{"compound": "Th at the Ir/TiN coincidence phase boundary with (111) planes facing each other and N-terminated TiN", "system": "1 solute per 1.02 nm², 16:13 surface unit cell match, twist angle 13.9°, TiN strain 0.8% and 0.8%", "method": "DFT-PBEsol", "remark": "the same calculation in r2SCAN missed its lab check; an idealized interface, with no sites tried inside the TiN", "Rice-Wang change in the work of separation per solute atom (negative if embrittling) (solute on the TiN fracture surface) [eV]": -0.68}
{"compound": "ordered Ge0.25Si0.75", "space_group": "P-4m2", "system": "interstitial Ti (Ti_i), ordered phase of the alloy", "method": "DD-RSH-CAM", "remark": "a lower state may be missing; a charge may not be stable; this method missed its lab check", "highest stable charge [e]": 2}